Computed values

Within r²SCAN+rVV10, the reaction Hf(NMe2)4 → Hf(NMe2)3* + NMe2* (Hf(NMe2)4 = tetrakis(dimethylamido)hafnium) on clean W(110) surface (1.13 nm² periodic slab model) (remark: not checked against measurements) is found to have a ΔE_rxn (separated reactants → adsorbed products) of -4.24 eV.

the gas-phase dissociative electron attachment e⁻ + IrCp(CO)(PMe3) → IrCp(PMe3)⁻ + CO was studied in PBE0-D3(BJ)//ωB97X-D3(BJ) (remark: not checked against measurements), where its 0 K thermochemical threshold energy equals 2.66 eV.

a free-standing (111) slab of polar orthorhombic (Pca21) ZrO2 with 5 cation layers (bulk P along [001], HCl surface density of 1 per 46 Å² on each of the two faces) was studied in PBEsol on r²SCAN+rVV10 geometries (remark: not checked against measurements; includes the effect of the field from its faces' net charge; it may have no barrier to the lower form; only metastable), where its slab energy in excess of the bulk crystal and free HCl at 0 K, divided by the total area of both surfaces equals 0.749 J m-2, its formation energy relative to monoclinic P21/c bulk and gas-phase HCl at 0 K equals 266.2 meV per cation and its average adsorption energy E_ads per HCl molecule, referenced to the clean slab (negative if favourable) equals -1.549 eV.

Within RPBE on rescaled r²SCAN geometries, a free-standing (111) nanofilm (thickness 0.62 nm) of NiSi2 [Fm-3m] (6 atomic layers, Si termination top and bottom, bulk-truncated d12(Si–Ni) = 0.78 Å, ordered F adatoms (8 nm⁻²) on the top face only, 300 K, I ∥ [10-1]) (remark: not checked against measurements) is found to have a width-normalized ballistic conductance at ΔEF = -0.2 eV of 7.17 G₀/nm, a width-normalized ballistic conductance at ΔEF = -0.1 eV of 6.84 G₀/nm, a width-normalized ballistic conductance at ΔEF = +0.1 eV of 3.86 G₀/nm and a width-normalized ballistic conductance at ΔEF = +0.2 eV of 3.45 G₀/nm.